Calculated properties

Ti2MoRu (P4/mmm), neutral V_Ru center, 32-atom supercell
functional: r²SCAN+rVV10
D(E) averaged from about 0.4 eV below to about 0.4 eV above E_F: 0.917 states/eV per atom

U2SbN2 (P-3m1), (11-20) face, 5.7 Å thick film
functional: MACE-MPA-0 (machine-learned potential)
surface energy σ: 1.08 J/m^2

MgCd5S4Te2 (P3m1), neutral V_S center (site 2 of 4), 36-atom supercell
functional: DFT (r2SCAN)
calculated maximum gap around the Fermi energy: 0.740 eV
calculated electronic gap between occupied and empty levels: 0.740 eV

Li2CaHfF8 (I-4), O_F center (next to 1 Hf and 1 Li), on 1 of 32 sublattice sites
functional: r²SCAN+rVV10
remark: doubtful: it includes the strain energy of another functional's geometry
ΔE_sub: 3.87 eV

In2Sb2Se3Te3 (C2/m), sheet, 2 layers
functional: r²SCAN+D3(BJ)
E_vac − E_CBM: 4.73 eV

CaLaCuTe3 (Cmcm), neutral Cu_Te center (6-fold site), 36-atom supercell
functional: DFT (r2SCAN)
maximum host-atom displacement Δr_max: 0.222 angstrom

Ti2MnFe (Fm-3m), neutral Mn-on-Ti antisite, 32-atom cell, from the pure elements
functional: DFT (r2SCAN)
remark: doubtful
E_form: 1.26 eV

Ta2V3Mo (R-3m), Nb_V center, on 1 of 12 sublattice sites
functional: DFT-PBEsol
ΔE_sub: 0.59 eV

BaMnCoP2 (I-4m2)
functional: DFT-PBEsol
E_f: -0.93 eV per atom

RuPtNi2 (P4/mmm)
functional: PET-OMat-S (machine-learned potential)
G_H: 101.7 GPa
E_VRH: 266.4 GPa
elastic constant C11: 397.6 GPa
elastic constant C12: 141.2 GPa
elastic constant C13: 183.1 GPa
elastic constant C33: 296.7 GPa

SrZnIn2Sn (I4mm), (100) face, 7.1 Å thick film
functional: DFT-PBEsol
surface energy σ: 0.61 J/m^2

Ir2PdNi (R-3m), (11-20) surface, 4.0 Å film
functional: DFT-PBEsol
D(E) averaged from about 0.2 eV below to about 0.2 eV above E_F: 1.793 states/eV per atom

Ta2Nb4As3P3 (P1), Zr_Nb center (site 3 of 4), on 1 of 16 sublattice sites
functional: DFT-PBEsol
remark: doubtful: it relaxed to a cell whose proportions differ from the given one's by over 8%
D(E) averaged from about 0.4 eV below to about 0.4 eV above E_F: 0.314 states/eV per atom

SrNiO3 (P6_3mc), (10-10) face, 9.3 Å thick film
functional: PBEsol+DMFT
largest paramagnetic-state d-shell local moment at long times: 0.042 μ_B
largest equal-time local magnetic moment of any d shell: 1.176 μ_B

In2TiO3 (Pnma), (100) surface, 12.0 Å film
functional: vdW-DF-cx
remark: doubtful: it includes the strain energy of another functional's geometry
surface energy σ: 0.52 J/m^2

InAl4P2As3 (Imm2), (100) face, 4.0 Å thick film
functional: MS2
remark: doubtful: it includes the strain energy of another functional's geometry
surface energy σ: 0.70 J/m^2

TaMo2CrN2 (P4mm), S_N center (next to 4 Cr, 1 Mo and 1 Ta), on 1 of 8 sublattice sites
functional: r²SCAN+rVV10
ΔE_sub: 1.39 eV

TiVCoAl (F-43m)
functional: hybrid DFT (HSE06)
remark: doubtful
calculated band gap E_g: 0.70 eV

Mg2MnI6 (P-31m), sheet, 1 monolayer
functional: r²SCAN+rVV10
IP: 6.28 eV

Cu7In6 (R-3m)
functional: hybrid DFT (HSE06)
D(E) averaged from about 0.4 eV below to about 0.4 eV above E_F: 0.250 states/eV per atom

Hf3ZrC2N2 (C2/m), (010) face, 6.5 Å thick film
functional: hybrid DFT (HSE06)
WF: 3.22 eV

Y4Cu4O4Se3S (I4mm)
functional: DFT (r2SCAN)
calculated band gap E_g: 1.81 eV

K2ZnTe2 (C2/c), neutral Cu_i center, 30 atoms per supercell, pure elements as reference
functional: hybrid DFT (HSE06)
remark: doubtful: it includes the strain energy of another functional's geometry
E_form: 2.07 eV

Au4Ag3In2 (C2/m)
functional: LDA (VWN)
D(E) averaged from about 0.4 eV below to about 0.4 eV above E_F: 0.308 states/eV per atom